First-principles data

## GeSiTaTi in Pmmm, no. 47, (001) biaxial strain, ε = -1%
PBE results
density of states within about 0.2 eV of the Fermi energy: 0.490 states/eV per atom
E_strain: 1.914 meV per atom
direction-averaged in-plane stress σip (positive for tension): -1.846 GPa

## Ti2GaAl intermetallic in Pmmm, no. 47, (001) biaxial strain, ε = +1%
LDA results
density of states within about 0.2 eV of the Fermi energy: 0.859 states/eV per atom

## titanium niobium vanadium nitride Ti2Nb2VN5 in I4mm, no. 107
SCAN results
density of states within about 0.2 eV of the Fermi energy: 0.491 states/eV per atom

## titanium niobium carbide TiNbC2 in R-3m, no. 166, +3.6% shear deformation between [1-100] and [11-20]
PBE results
density of states within about 0.2 eV of the Fermi energy: 0.322 states/eV per atom
Fermi-surface average of vF: 6.012 10⁵ m/s
E_strain: 8.877 meV per atom
shearing stress (τ): 7.358 GPa

## MnCo2Pt3Ni2 intermetallic in P4mm, no. 99
r2SCAN results
density of states within about 0.2 eV of the Fermi energy: 0.827 states/eV per atom
near-EF spin polarization: -54.63 %
largest atomic spin magnetic moment: 3.417 μB

## AsPTa2 in Imm2, no. 44, [100] axis strained uniaxially by +2.25%
LDA results
remark: doubtful
density of states within about 0.2 eV of the Fermi energy: 0.142 states/eV per atom

## hafnium tantalum titanium silicide HfTa2TiSi4 in Pmmm, no. 47, P = 20 GPa
PBE results
density of states within about 0.2 eV of the Fermi energy: 0.452 states/eV per atom

## lanthanum ruthenium gallium oxide La2RuGaO6 in I4/m, no. 87
PBE results
density of states within about 0.2 eV of the Fermi energy: 0.468 states/eV per atom
near-EF spin polarization: -97.14 %
largest atomic spin magnetic moment: 0.798 μB

## ThLa in Pm-3m
r²SCAN+SOC results
density of states within about 0.2 eV of the Fermi energy: 2.110 states/eV per atom
Fermi-surface average of vF: 3.294 10⁵ m/s

## SSe5Sn3 in P3m1, no. 156, cell parameters taken from Pt3SSe5
r²SCAN+rVV10 results
density of states within about 0.2 eV of the Fermi energy: 0.197 states/eV per atom

## BC2GaHg2 in P-6m2, no. 187
LDA results
density of states within about 0.2 eV of the Fermi energy: 0.417 states/eV per atom

## CLiNi3 in Pm-3m, no. 221, cell parameters taken from MgCNi3
r²SCAN+rVV10 results
density of states within about 0.2 eV of the Fermi energy: 0.607 states/eV per atom
near-EF spin polarization: 42.66 %
largest atomic spin magnetic moment: 0.293 μB

## Hf4CAs4 in I4/mmm
PBE+rVV10L results
remark: doubtful
density of states within about 0.2 eV of the Fermi energy: 0.205 states/eV per atom

## lead silicide PbSi in I-4m2, no. 119
PBEsol results
density of states within about 0.2 eV of the Fermi energy: 0.462 states/eV per atom
Fermi-surface average of vF: 12.06 10⁵ m/s

## CuOSrTe in Cmcm, no. 63
r2SCAN results
density of states within about 0.2 eV of the Fermi energy: 0.508 states/eV per atom

## Fe6GeSi in P4/mmm, no. 123, (001) biaxial strain, ε = +2%
PW91 results
density of states within about 0.2 eV of the Fermi energy: 0.759 states/eV per atom
near-EF spin polarization: -60.96 %
largest atomic spin magnetic moment: 2.307 μB